Formula, Case, Theory, Remark, "Kinetic isotope effect on the forward rate, hydrogen over deuterium (at 125 °C)", "Kinetic isotope effect on the forward rate, hydrogen over deuterium (at 400 °C)"
an O vacancy near the interface of HfO2 on GaN(0001), "3.0 Å into the amorphous HfO2 from interface 1, the Ga face, (0001), of GaN against HfO2, total charge +1, reaction: H in the O vacancy → the vacancy + H on a nearby anion", r²SCAN + harmonic transition-state theory, "one path at one site in one model; only H's modes are counted, with one too many at the saddle; no tunnelling; not checked against measurements", 0.8, 0.9